Computed values

LAK on r2SCAN geometries predicts that an O atom (bonded to 3 In and 1 Ga at 1.86 to 2.55 Å) in a-InGaO (In:Ga = 2:1) (defect-free, quenched sample 1) (remark: such values missed their lab check; a learned potential made the glass) has a nuclear quadrupole coupling constant C_Q of ¹⁷O of -3.10 MHz.